DFT results

crystal, symmetry, case, functional, remark, result
amorphous indium gallium zinc oxide with an atomic ratio of In:Ga:Zn = 10:1:1, -, hydroxyl's H at an O vacancy holding two H (charge +2), LAK on r²SCAN geometries, "such values missed their lab check, which had only other elements; a learned potential made the glass", "absolute ²H quadrupole coupling constant C_Q, averaged over 4 sites 0.231 MHz; smallest absolute ²H quadrupole coupling constant C_Q among 4 sites 0.121 MHz; largest absolute ²H quadrupole coupling constant C_Q among 4 sites 0.301 MHz; 1σ spread in the magnitude of C_Q(²H) across 4 sites 0.085 MHz"
AlH2Cl* → AlH2* + Cl* on W(110), -, -, optB88-vdW//rev-vdW-DF2, this method puts whole depositions too far uphill, ΔE_rxn (species adsorbed separately) 0.06 eV
a-HfO2/a-In3GaZn2O8 stack, -, "O atom (bonded to 1 Ga at 1.80 Å, 1 Zn at 1.95 Å and 1 In at 2.14 Å; 3.0 Å from the defect's centre; 1.7 Å into the amorphous In3GaZn2O8 from the interface) at an O vacancy with added F (charge +1; 0.6 Å into the amorphous In3GaZn2O8 from the interface) in a stack", HSE, one small model of the interface; includes a wider rearrangement of the stack, ground-state IAO charge of O -0.95 e
"thermal TiSi2 ALD with TiCl4 in the first half-cycle and SiH4 in the second, on the Si termination of C49-TiSi2(021) (a < c < b)", -, "doses: 10 Pa for 2 s then 100 Pa for 10 s, with 5 s purges", a mean-field microkinetic model on optB88-vdW//rev-vdW-DF2 (worse than guessing on published processes), this model missed its lab check; some by-products' volatility is assumed; self-limited growth, net Si atom uptake per ALD cycle at 300 °C 0.76 atoms/nm²; net Ti atom uptake per ALD cycle at 300 °C 0.38 atoms/nm²; net Si atom uptake per ALD cycle at 400 °C 3.6 atoms/nm²; net Ti atom uptake per ALD cycle at 400 °C 1.8 atoms/nm²
reaction [Co(C2H8N2)(H2O)4]²⁺ ⇌ [Co(C2H8N2)(OH)(H2O)3]⁺ + H⁺ in aqueous solution, -, "ligand, in any protonation state: ethylenediamine", PBE0-D3(BJ)/SMD//B3LYP-D4 with 12 explicit outer waters, the same calculation in ωB97M-V/SMD missed its lab check; the method's mean absolute error on like measurements is 2.2 log units, negative base-10 logarithm of the acid dissociation constant at 25 °C 9.5
gas-phase silylation Rh(hfac)(CO)2 + Si2H6 → Rh(SiH3)(CO)2 + SiH3OC(CF3)(CHC(CF3)(O)), -, hfac: hexafluoroacetylacetonate, r²SCAN-D4//ωB97X-D3(BJ), not checked against measurements, enthalpy of the singlet transition state for step 2 of 2 relative to the separated reactants at 298 K 94.0 kJ mol⁻¹
HN(CH3)2 adsorbed on Mo(110), -, -, RPBE//rev-vdW-DF2, the same calculation in rev-vdW-DF2 missed its lab check, "adsorption energy ΔE_ads (exothermic negative) -0.48 eV; formation energy E_f with respect to gaseous CH4, NH3 and H2 1.71 eV"
Hf-doped rutile TiO2 (1 Hf replacing Ti in 8 formula units), -, "fully strained (101) epi film on RuO2, SG P-1, ideal rutile a, b, c axes", GGA-PBEsol, not checked against measurements; for one orientation of the dopants, lattice parameter a 4.631 angstrom; unit-cell edge length b 4.466 angstrom; unit-cell dimension c 2.994 angstrom; volume per formula unit 30.94 Å^3; max. cell-angle deviation from 90° 1.9 deg
amorphous SiO2 with 4.1 OH per nm², -, "band of the Si-H stretch of SiH bonded to Cl and two O (one mode per cell) at the reacting site after the step O-SiHCl2* + H2O → O-SiHCl(OH)* + HCl (earlier: SiHCl3 binds at O-H and loses Cl as HCl), 1.5 nm² cell", r²SCAN+rVV10, "not checked against measurements; one small patch, and a learned potential made the glass; the product may have lower forms", absolute IR intensity A per cell (E-field perpendicular to the surface) 42 km/mol
gaseous SiMe3(OPh), -, name: trimethyl(phenoxy)silane, ωB97M-V//ωB97X-D3(BJ), not checked against measurements, VIE 8.50 eV; adiabatic ionization energy 7.85 eV
OH-terminated amorphous HfO2 (6.7 OH nm⁻²), -, "reaction O-H* + HfCl4 → O-HfCl3* + HCl at a full inhibitor layer of 3-hexyne (bound by hexyne + H* → C6H11*; 2.5 per nm²), less one molecule per cell,, cell footprint 1.19 nm², gas pressure set to 10 Pa", transition-state theory on r²SCAN+rVV10, not checked against measurements; one patch of a glass that a learned potential made; with estimated vibrations, "E_a(from adsorbed state, 250 °C) in the Arrhenius rate law 0.52 eV; log10 of the forward prefactor in s⁻¹ at 250 °C, with the adsorbed state as the initial state 13.1; log10 of the rate constant from the adsorbed state in s⁻¹ at 250 °C 8.1; base-10 logarithm of the reverse rate coefficient in s⁻¹ at 250 °C 7.4; E_a for desorption of the gaseous product (Arrhenius, 250 °C) 0.42 eV; log10 of the prefactor of desorption of the gaseous product in s⁻¹ at 250 °C 14.2"
amorphous In-Ga-Zn oxide (In:Ga:Zn = 1:1:4), -, "Zn atom (with a share of the trapped electrons; neighbours O at 1.90, 2.03 and 2.14 Å; nearest metal In at 2.45 Å; 2.64 Å from the defect) at interstitial H (charge -1; as a hydroxyl; nearest metals Ga at 2.5 Å, Zn at 2.6 Å, Zn at 2.6 Å, In at 2.6 Å and Zn at 2.7 Å)", HSE06 ΔSCF on r²SCAN geometries, "not checked against measurements; a learned potential made the glass; it may ionize in a larger cell; metals trap two of the electrons, and in HSE06 such forms are almost never as stable as charge +1; without the cell's charged background, about 0.2 eV higher per unit of positive charge", XPS chemical shift ΔE_b of the Zn 2p level relative to its mean in the defect-free film -0.09 eV
CoAl, Pm-3m, "free-standing 0.41 nm thick (111) film, 5 atomic layers, both faces Al-terminated", r²SCAN on rescaled PBEsol geometries, not checked against measurements, excess energy with respect to bulk at 0 K with metallic aluminum as the reference for surplus atoms 0.748 eV/atom; E_excess/A_nominal at 0 K (surplus atoms vs. metallic Al) 2.17 J/m²
gas-phase dissociative ionization e⁻ + SnCl2(OiPr) → SnCl2 + OiPr⁺ (rearranged) + 2 e⁻, -, -, PBE0-D3(BJ)//ωB97X-D3(BJ), not checked against measurements, reaction threshold energy from thermochemistry at 0 K 7.00 eV
a shorted capacitor of polar (Pca21) HfO2 (001) between Pt(111) electrodes, -, "8 cation planes thick, fcc Pt strained to fit the film, abrupt single-domain model, polarization counted from cubic fluorite", r²SCAN+rVV10, not checked against measurements; the electrode is strained by up to 6.2%; an electrode reconstructed, "zero-field P_z of the mid-film structure (cubic fluorite reference) 59.1 μC cm⁻²; electric displacement field at the center of the film 59.7 μC cm⁻²; perpendicular strain ε_⊥ at the centre of the film, measured from bulk with the same in-plane lattice -0.3 %"
second intermediate in the aqueous cleavage of the Si-N bond of Si(NH2)3-N(SiH3)2 (a cluster model of silicon nitride) by water (helped by ethylenediamine), -, "3 further explicit waters, etchant at 1 mol/L, associative path; at this point: adduct", ωB97M-V/SMD//B3LYP-D4, -, WBI of the Si–N bond to the leaving group 0.65; charge of the central Si in Knizia's intrinsic atomic orbital scheme 1.71 e; IAO atomic charge on the departing N atom -1.33 e; Si-O Wiberg bond order (new bond) 0.63
non-crystalline In-Zn oxide of metal composition In:Zn = 1:2, -, "O atom (bonded to 2 In and 2 Zn; 2.88 Å from the defect) at interstitial H (charge -1; as H on metal; nearest metals Zn at 1.6 Å, In at 2.0 Å, Zn at 2.3 Å, Zn at 2.8 Å and In at 3.3 Å)", LAK on r²SCAN geometries, such values missed their lab check; a learned potential made the glass; usually not the lowest form at this charge, C_Q(¹⁷O) 3.79 MHz
AlMe2Cl adsorbed on bare β-Si3N4(0001), -, "coverage 0.67 per nm², reacted: split into Al (on N), 2 × CH3 (on Si) and Cl (on Si), 2 Al-C and 1 Al-Cl bonds opened", r²SCAN+rVV10, "not checked against measurements; counts from the monomer, though the vapour can be largely dimers; the surface is metastable, as it has a lower form; other products may be lower", reactive adsorption energy from the gas (negative if exothermic) -7.14 eV
the gas-phase ligand exchange Al(CH3)2Cl + SiCl4 → Al(CH3)Cl2 + SiCl3CH3, -, -, CCSD(T)//ωB97X-D3(BJ), not checked against measurements, enthalpy change of the reaction at 298 K -89.0 kJ mol⁻¹
non-crystalline In-Zn oxide of metal composition In:Zn = 2:1, -, "O atom (bonded to 1 In and 3 Zn at 2.00 to 2.20 Å), pristine, quenched model 2", LAK on r²SCAN geometries, such values missed their lab check; a learned potential made the glass, C_Q(¹⁷O) -2.67 MHz
titanium, "P63/mmc, No. 194", W solute, RPBE on r²SCAN geometries, the same calculation in r2SCAN missed its lab check on differences between solutes; this route is in doubt, "activation energy for vacancy-mediated diffusion at equilibrium, referenced to the most stable site 2.58 eV"
adsorbed NH2 on an unsupported WSe2 monolayer, -, "undissociated, 0.66 molecules/nm²", r²SCAN+rVV10, not checked against measurements, adsorbate binding energy E_b (more negative = stronger binding) -0.20 eV
amorphous indium gallium zinc oxide with an atomic ratio of In:Ga:Zn = 1:3:2, -, "In atom (bonded to 4 O at 2.01 to 2.08 Å), pristine, quenched model 7", HSE06 on r²SCAN geometries, "such values missed their lab check, which had only other elements; a learned potential made the glass", ¹¹⁵In NQCC (C_Q) -219 MHz
"P21/c ZrO2 co-doped with 6.25% Al and 6.25% Ga on the cation sublattice, charge-compensated by vacancies on 3.12% of O sites", -, "zero pressure, one Zr28Al2Ga2O62 SQS", r²SCAN, not checked against measurements; the polar phase is strongly distorted, relative energy with respect to the ferroelectric Pca2_1 phase -41.4 meV per formula unit
CaCuBi, P63/mmc, r2SCAN structure, PBEsol + Boltzmann transport with a constant relaxation time, "the same calculation in r2SCAN missed its lab check on Hall coefficients for a constant mean free path; without dispersion, so weakly bound layers or chains may lie too far apart; its Fermi surface is small, so slight doping could change this greatly; it has a gap, or nearly one, in some functional, so may be no metal; the mean Hall coefficient's sign depends on the scattering that is assumed; so anisotropic that a polycrystal's value can lie far from the mean", "ordinary R_H at 295 K (H ∥ a, low-field limit, negative if electron-like) 166 ×10⁻¹⁰ m³/C; R_H (ordinary, B → 0, B ∥ c, T = 295 K, negative if electron-like) 261 ×10⁻¹⁰ m³/C; orientationally averaged weak-field ordinary Hall coefficient at 295 K 198 ×10⁻¹⁰ m³/C"
gas-phase dissociation ReO2(NMe2)⁻ → ReO(NMe2) + O⁻, -, -, ωB97M-V//ωB97X-D3(BJ), not checked against measurements, ΔE of dissociation at 0 K 7.05 eV
bare Ta(110) surface, -, "surface Ta atom (bonded to H and 10 Ta, and to O of the adsorbate; level with the adsorbate-free surface's top heavy atom) beside reacted H2O (split into OH (on Ta) and H (on Ta)), surface coverage 0.81 nm⁻²", RPBE ΔSCF on r²SCAN+rVV10 geometries, other products may be lower, "Ta 4f7/2 binding energy (referenced to the Fermi level, calibrated to one measured line) 22.20 eV; Ta 4f7/2 BE shift from the substrate signal 0.64 eV"
"1,3-cyclohexadiene adsorbed on Ru(10-15)", -, "1.69 nm² cell, chd: 1,3-cyclohexadiene", rev-vdW-DF2, not checked against measurements, "average binding energy per adsorbate at 0.6 per nm², with negative meaning bound -3.05 eV; average binding energy per adsorbate at 1.2 per nm², with negative meaning bound -2.96 eV; average binding energy per adsorbate at 1.8 per nm², with negative meaning bound -2.86 eV; average binding energy per adsorbate at 2.4 per nm², with negative meaning bound -2.72 eV; average binding energy per adsorbate at 3.0 per nm², with negative meaning bound -2.23 eV"
dissociation step CCC(ad) → C2(ad) + C(ad) on RhSi(011) with silicon termination (MnP-type unit cell with b < a < c), -, -, optB88-vdW//rev-vdW-DF2, the same calculation in rev-vdW-DF2 missed its lab check, barrier height from the adsorbed reactant to the transition state 2.23 eV
amorphous TeO2 with one added Cu atom, -, "defect charge +1, E_F at mid-gap, mean over cells (lowest-energy site in each)", r²SCAN, not checked against measurements; a learned potential made the glass, E_sol (ref. bulk Cu) 0.41 eV; insertion energy relative to an isolated Cu atom -3.48 eV
bilayer of MoSSe (S-Mo-Se from the bottom) on MoSSe (Se-Mo-S from the bottom) midway between AbA BcB and AbA CaC stacking, -, "sites labeled bottom to top, uppercase for anions, external vertical electric field D/ε0, upward taken as positive, frozen geometry", r²SCAN+rVV10, not checked against measurements, relative energy with respect to AbA BcB stacking at a field of -2 V/nm 16.48 meV per unit cell; relative energy with respect to AbA BcB stacking at a field of -1 V/nm 16.16 meV per unit cell; relative energy with respect to AbA BcB stacking at a field of -0.4 V/nm 15.97 meV per unit cell; relative energy with respect to AbA BcB stacking at a field of 0 V/nm 15.84 meV per unit cell; relative energy with respect to AbA BcB stacking at a field of 0.4 V/nm 15.70 meV per unit cell; relative energy with respect to AbA BcB stacking at a field of 1 V/nm 15.50 meV per unit cell
"Cl/Si(001)-(2×1), Cl-covered everywhere but the reaction site", -, "reaction H2S(g) → SH* + H* (dissociative adsorption) at the two atoms of one dimer (bare Si and bare Si), surface cell area 2.36 nm²", HSE06-D3(BJ)//r²SCAN+rVV10 with a ωB97M-V cluster correction, r2SCAN+rVV10 missed its lab check on barriers, activation energy with respect to the adsorbed reactant 0.46 eV; ΔE_TS with reactants at infinite separation as reference -0.77 eV; reverse activation energy 2.08 eV